First-principles data

Task: estimate the PET-MAD, on structures that it relaxed and DFT didn't result for the (10-10) ScNi4Cu surface (P-6m2) (remark: on the ScNi side of (10−10), nearest to Ni).
Answer: N2 dissociation barrier starting from the gas-phase molecule, with energies and relaxed structures from a machine-learned interatomic potential 0.10 eV, MLIP activation barrier Ea for dissociation of adsorbed N2 at MLIP-optimized geometries 1.65 eV, transition-state energy ETS for dissociative adsorption of N2 (ML force field for both relaxation and energies) 0.10 eV and dissociative adsorption energy of N2 with fragments on neighboring sites, relaxed and evaluated with a machine-learned potential -1.57 eV

Q: What does PET-MAD (on structures that it relaxed, not DFT) give for the (110) Gd2RuPd surface (Fm-3m)?
A: The N2 dissociation barrier starting from the gas-phase molecule, with energies and relaxed structures from a machine-learned interatomic potential is 0.22 eV and the MLIP activation barrier Ea for dissociation of adsorbed N2 at MLIP-optimized geometries is 1.51 eV.

Task: estimate the PET-MAD (on structures that it relaxed, not DFT) result for the (20-21) CaTc3Rh3P4 surface (P-6m2).
Answer: N2 dissociation barrier starting from the gas-phase molecule, with energies and relaxed structures from a machine-learned interatomic potential 0.47 eV and MLIP activation barrier Ea for dissociation of adsorbed N2 at MLIP-optimized geometries 1.87 eV

Task: estimate the PET-MAD (on structures that it relaxed, not DFT) result for the (20-21) surface of ZrRu6P4 (P-6m2).
Answer: N2 dissociation barrier starting from the gas-phase molecule, with energies and relaxed structures from a machine-learned interatomic potential 0.30 eV and MLIP activation barrier Ea for dissociation of adsorbed N2 at MLIP-optimized geometries 1.33 eV

Q: What does PET-MAD (on structures that it relaxed, not DFT) give for the (210) surface of ZrRuP (Pnma)?
A: The N2 dissociation barrier starting from the gas-phase molecule, with energies and relaxed structures from a machine-learned interatomic potential is 0.96 eV and the MLIP activation barrier Ea for dissociation of adsorbed N2 at MLIP-optimized geometries is 1.75 eV.

Task: estimate the PET-MAD (on structures that it relaxed, not DFT) result for the (20-21) MgTc3Co3P4 surface (P-6m2).
Answer: N2 dissociation barrier starting from the gas-phase molecule, with energies and relaxed structures from a machine-learned interatomic potential 0.47 eV and MLIP activation barrier Ea for dissociation of adsorbed N2 at MLIP-optimized geometries 1.68 eV

Q: What does PET-MAD (on structures that it relaxed, not DFT) give for the (001) CaRuP surface (P4/nmm)?
A: The N2 dissociation barrier starting from the gas-phase molecule, with energies and relaxed structures from a machine-learned interatomic potential is 1.32 eV and the MLIP activation barrier Ea for dissociation of adsorbed N2 at MLIP-optimized geometries is 1.68 eV.

Task: estimate the PET-MAD, on structures that it relaxed and DFT didn't result for the (11-21) LaRhPb surface (P-62m) (remark: on the LaRh side of (11−21), nearest to Rh).
Answer: N2 dissociation barrier starting from the gas-phase molecule, with energies and relaxed structures from a machine-learned interatomic potential 1.21 eV and dissociative adsorption energy of N2 with fragments on neighboring sites, relaxed and evaluated with a machine-learned potential -0.78 eV

Task: estimate the PET-MAD (on structures that it relaxed, not DFT) result for the (001) surface of ErZrRu2 (P4/mmm).
Answer: N2 dissociation barrier starting from the gas-phase molecule, with energies and relaxed structures from a machine-learned interatomic potential 0.00 eV and MLIP activation barrier Ea for dissociation of adsorbed N2 at MLIP-optimized geometries 1.05 eV

Task: estimate the PET-MAD (on structures that it relaxed, not DFT) result for the (101) HoOsSi surface (Pnma).
Answer: N2 dissociation barrier starting from the gas-phase molecule, with energies and relaxed structures from a machine-learned interatomic potential 0.00 eV and MLIP activation barrier Ea for dissociation of adsorbed N2 at MLIP-optimized geometries 1.28 eV